DFT results

At the HSE06 level, LiHg2ScO4 (C2/m) shows a calculated minimum vertical gap between the valence and conduction bands of 3.83 eV.

According to HSE06, hexagonal CaGa2N2 (P6_3/mmc, hexagonal) has a calculated minimum vertical gap between the valence and conduction bands of 2.41 eV and a ρ of 5.22 g/cc.

At the r2SCAN level, CaBrCl (Pca21) shows a calculated minimum vertical gap between the valence and conduction bands of 5.18 eV.

At the HSE06 level, AlSbO4 (I-4) shows a calculated minimum vertical gap between the valence and conduction bands of 5.23 eV.